Computed values

r²SCAN run on Ta3NbCr4B8 in Cm finished: volume per atom = 9.8 Å^3/atom
r2SCAN+SOC run on Hf2Ta3VC6 in C2/m, (100) surface, 4.7 Å film finished: E_vac − EF = 3.65 eV
BLYP+D3 run on BiSbSe3 in Cm, no. 8 finished: conduction-band effective mass = 0.16 m_e
r²SCAN run on scheelite-type praseodymium arsenate(001) surface, film 5.7 angstroms in thickness (remark: doubtful: the cell isn't fully relaxed) finished: electron affinity = 4.87 eV
HSE12 run on A15 Ti3Ir finished: electronic DOS in a window of about ±0.4 eV centered on the Fermi energy = 0.734 states/eV per atom
r²SCAN run on MgLaPt4Al2 in R-3m, (11-20) surface, 8.6 Å film finished: specific surface energy = 1.39 J m⁻²
r²SCAN run on BaCa3Ag4Se2Te2F4 in I4mm, no. 107 finished: E_form = -2.15 eV/atom
HISS run on barium titanate(001) surface in P21/m, no. 11, film 18.9 angstroms in thickness finished: calculated lowest direct bandgap = 6.051 eV [lab value: bulk BaTiO3 (P4mm): smallest direct gap = 3.05 eV (298 K, optical absorption)]
GGA-PBEsol run on FePdNi4(100) surface in C2/m, no. 12, film 11.3 angstroms in thickness finished: E_vac − EF = 4.58 eV
HSE run on HgZn4S4Se in R3m, no. 160 finished: calculated largest energy gap near the Fermi level = 1.858 eV, calculated highest occupied to lowest unoccupied eigenvalue gap = 1.858 eV
MACE-MPA-0 (machine-learned potential) run on EuIrPt in Imma, no. 74 finished: B0 = 149 GPa
r2SCAN+D4 run on Mg2Cd3S3Se2 in Cm, no. 8, N_{S} defect (next to 1 Cd and 3 Mg), 1 out of 9 (remark: doubtful: it includes the strain energy of another functional's geometry) finished: substitutional energy = 4.11 eV
HSE12 run on YRh2Zn2(100) surface in P4/mbm, no. 127, film 7.2 angstroms in thickness (remark: doubtful) finished: E_vac − EF = 4.20 eV
HSE run on Ca3ZnO in R-3m, no. 166, F_{O} defect, 1 out of 7 finished: substitutional energy = 0.30 eV
HSE run on Nb5WMn4(101) surface in P4/mmm, no. 123, film 9.0 angstroms in thickness finished: calculated E_gap = 0.00 eV
MACE-MPA-0 (machine-learned potential) run on hcp Ag in P63/mmc, Al substituting for Ag, 1 in 36 finished: substitutional energy = -0.24 eV